Calculated properties

gas-phase silylation Co(EtCp)2 + SiH4 → Co(EtCp)(SiH3) + EtCpH, EtCpH: 1-ethylcyclopentadiene by transition-state theory with Eckart tunneling on PW6B95-D3(BJ)//ωB97X-D3(BJ) (remark: not checked against measurements; part of the path wasn't followed, so the barrier may be higher; needs a change of spin, so may be far slower) => doublet-channel log_10[k_∞(100 °C)/(cm³ molecule⁻¹ s⁻¹)] -32.7, doublet-channel log_10[k_∞(200 °C)/(cm³ molecule⁻¹ s⁻¹)] -28.7, doublet-channel log_10[k_∞(300 °C)/(cm³ molecule⁻¹ s⁻¹)] -26.0, doublet-channel log_10[k_∞(400 °C)/(cm³ molecule⁻¹ s⁻¹)] -24.1
oxidative addition reaction RhH(PF3)3 + CH4 → RhH2(CH3)(PF3)3 in the gas phase by transition-state theory with Eckart tunneling on PBE0-D3(BJ)//ωB97X-D3(BJ) (remark: the same calculation in ωB97M-V missed its lab check on rates; may be far slower at low pressure) => log10 of the bimolecular rate constant in cm³/(molecule·s) at 100 °C (high-pressure limit) -24.5, log10 of the bimolecular rate constant in cm³/(molecule·s) at 200 °C (high-pressure limit) -22.0, log10 of the bimolecular rate constant in cm³/(molecule·s) at 300 °C (high-pressure limit) -20.4, log10 of the bimolecular rate constant in cm³/(molecule·s) at 400 °C (high-pressure limit) -19.2
the gas-phase ligand exchange ReF6 + BH3 → ReHF5 + BH2F by transition-state theory with Eckart tunneling on PBE0-D3(BJ)//ωB97X-D3(BJ) (remark: not checked against measurements; strong spin-orbit coupling is left out) => log10 of the bimolecular rate constant in cm³/(molecule·s) at 100 °C (high-pressure limit) -16.7, log10 of the bimolecular rate constant in cm³/(molecule·s) at 200 °C (high-pressure limit) -15.8, log10 of the bimolecular rate constant in cm³/(molecule·s) at 300 °C (high-pressure limit) -15.2, log10 of the bimolecular rate constant in cm³/(molecule·s) at 400 °C (high-pressure limit) -14.8
the gas-phase protolysis BBr2NH2 + NH3 → BBr(NH2)2 + HBr by transition-state theory with Eckart tunneling on PW6B95-D3(BJ)//ωB97X-D3(BJ) (remark: the same calculation in ωB97M-V missed its lab check on rates) => log10 of the bimolecular rate constant in cm³/(molecule·s) at 100 °C (high-pressure limit) -15.8, log10 of the bimolecular rate constant in cm³/(molecule·s) at 200 °C (high-pressure limit) -15.2, log10 of the bimolecular rate constant in cm³/(molecule·s) at 300 °C (high-pressure limit) -14.9, log10 of the bimolecular rate constant in cm³/(molecule·s) at 400 °C (high-pressure limit) -14.6
the gas-phase protolysis Ta(CH3O)2Br3 + CH3OH → Ta(CH3O)3Br2 + HBr by transition-state theory with Eckart tunneling on PW6B95-D3(BJ)//ωB97X-D3(BJ) (remark: the same calculation in ωB97M-V missed its lab check on rates) => log10 of the bimolecular rate constant in cm³/(molecule·s) at 100 °C (high-pressure limit) -15.2, log10 of the bimolecular rate constant in cm³/(molecule·s) at 200 °C (high-pressure limit) -15.1, log10 of the bimolecular rate constant in cm³/(molecule·s) at 300 °C (high-pressure limit) -15.0, log10 of the bimolecular rate constant in cm³/(molecule·s) at 400 °C (high-pressure limit) -14.9
homogeneous gas-phase silylation step MoOF4 + SiHCl3 → MoO(SiCl3)F3 + HF by transition-state theory with Eckart tunneling on CCSD(T)//ωB97X-D3(BJ) (ωB97X-V for some structures) (remark: not checked against measurements; its basis overbinds saddles with such heavy atoms, so the barrier is probably too low) => log10 of the bimolecular rate constant in cm³/(molecule·s) at 100 °C (high-pressure limit) -41.9, log10 of the bimolecular rate constant in cm³/(molecule·s) at 200 °C (high-pressure limit) -36.2, log10 of the bimolecular rate constant in cm³/(molecule·s) at 300 °C (high-pressure limit) -32.4, log10 of the bimolecular rate constant in cm³/(molecule·s) at 400 °C (high-pressure limit) -29.7
gas-phase reaction Hf(CH3O)(MeCp)2(CH3) + SiH(NH2)3 → HfH(CH3O)(MeCp)(CH3) + Si(NH2)3(cyclo[C(CH3)CHCHCHCH]), second reactant: a molecular model of a hydride on nitride; surface modeled: silicon nitride by transition-state theory with Eckart tunneling on PW6B95-D3(BJ)//ωB97X-D3(BJ) (remark: not checked against measurements; another of the model's groups binds in the highest saddle, which may lie too low) => log10 of the bimolecular rate constant in cm³/(molecule·s) at 100 °C (high-pressure limit) -38.4, log10 of the bimolecular rate constant in cm³/(molecule·s) at 200 °C (high-pressure limit) -33.9, log10 of the bimolecular rate constant in cm³/(molecule·s) at 300 °C (high-pressure limit) -30.9, log10 of the bimolecular rate constant in cm³/(molecule·s) at 400 °C (high-pressure limit) -28.8
gas-phase ligand exchange Ir(hfac)(CO)2 + SiH2Cl2 → IrCl(CO)2 + SiH2ClOC(CF3)(CHC(CF3)(O)), hfac: hexafluoroacetylacetonate by transition-state theory with Eckart tunneling on r2SCAN-D4//ωB97X-D3(BJ) (remark: not checked against measurements) => log10 of the bimolecular rate constant in cm³/(molecule·s) at 100 °C (high-pressure limit) -29.6, log10 of the bimolecular rate constant in cm³/(molecule·s) at 200 °C (high-pressure limit) -26.7, log10 of the bimolecular rate constant in cm³/(molecule·s) at 300 °C (high-pressure limit) -24.7, log10 of the bimolecular rate constant in cm³/(molecule·s) at 400 °C (high-pressure limit) -23.3
the gas-phase oxidative addition Ru(CH3)Cp(CO) + H2O → RuH(CH3)Cp(OH)(CO) by transition-state theory with Eckart tunneling on PBE0-D3(BJ)//ωB97X-D3(BJ) (remark: the same calculation in ωB97M-V missed its lab check on rates; may be far slower at low pressure) => log10 of the bimolecular rate constant in cm³/(molecule·s) at 100 °C (high-pressure limit) -19.6, log10 of the bimolecular rate constant in cm³/(molecule·s) at 200 °C (high-pressure limit) -18.5, log10 of the bimolecular rate constant in cm³/(molecule·s) at 300 °C (high-pressure limit) -17.7, log10 of the bimolecular rate constant in cm³/(molecule·s) at 400 °C (high-pressure limit) -17.1
the gas-phase ligand exchange RuCl4 + AlI3 → RuCl3I + AlClI2 by transition-state theory with Eckart tunneling on r2SCAN-D4//ωB97X-D3(BJ) (remark: not checked against measurements; in ωB97M-V at 300 °C it's limited by collisions, so only an upper bound; a ground state's spin is unsure; overstated, as the saddle lies below the reactants) => log10 of the bimolecular rate constant in cm³/(molecule·s) at 100 °C (high-pressure limit) -9.7, log10 of the bimolecular rate constant in cm³/(molecule·s) at 200 °C (high-pressure limit) -9.7, log10 of the bimolecular rate constant in cm³/(molecule·s) at 300 °C (high-pressure limit) -9.7, log10 of the bimolecular rate constant in cm³/(molecule·s) at 400 °C (high-pressure limit) -9.7
gas-phase formation of SiHF3 and GeH3F from SiF4 and GeH4 via ligand exchange by transition-state theory with Eckart tunneling on r2SCAN-D4//ωB97X-D3(BJ) (remark: not checked against measurements) => log10 of the bimolecular rate constant in cm³/(molecule·s) at 100 °C (high-pressure limit) -38.6, log10 of the bimolecular rate constant in cm³/(molecule·s) at 200 °C (high-pressure limit) -33.0, log10 of the bimolecular rate constant in cm³/(molecule·s) at 300 °C (high-pressure limit) -29.3, log10 of the bimolecular rate constant in cm³/(molecule·s) at 400 °C (high-pressure limit) -26.7
gas-phase ligand exchange Mo(CH2CHCH2)Cp(CO)2 + AlI3 → MoCpI(CO)2 + Al(CH2CHCH2)I2 by transition-state theory with Eckart tunneling on PBE0-D3(BJ)//ωB97X-D3(BJ) (remark: not checked against measurements) => log10 of the bimolecular rate constant in cm³/(molecule·s) at 100 °C (high-pressure limit) -25.1, log10 of the bimolecular rate constant in cm³/(molecule·s) at 200 °C (high-pressure limit) -21.4, log10 of the bimolecular rate constant in cm³/(molecule·s) at 300 °C (high-pressure limit) -19.6, log10 of the bimolecular rate constant in cm³/(molecule·s) at 400 °C (high-pressure limit) -18.9